First-principles data

| crystal | symmetry | case | theory | calculated band gap [eV] |
|---|---|---|---|---|
| Sc2TeSe | #160 | - | HSE06 | 0.00 |
| InGa3P2As2 | P-4m2 | - | HSE06 | 1.52 |
| GeSiO4 | #65 | at 3 GPa | LDA | 3.10 |
| ZrLiNO | #59 | - | DD-PBE0 | 2.88 |